Calculated properties

melt-quenched amorphous N40O20Si40, fluorine substituting for oxygen, mean over sites, Fermi level at the valence band's top, against F2 molecules and O2 molecules
functional: r2SCAN
remark: the same calculation in HSE06 failed its lab check in oxides; a learned potential made the glass
formation energy for q = +1: -0.19 eV
formation energy for q = 0: 2.05 eV
formation energy for q = -1: 4.13 eV

melt-quenched amorphous Al2O3–La2O3–SiO2 (67.6 mol% Al2O3, 22.9 mol% La2O3, 9.5 mol% SiO2)
functional: a learned potential
ρ_mass: 3.898 g/cm^3
total atomic number density: 75.705 atoms/nm³
average cation coordination number: 4.948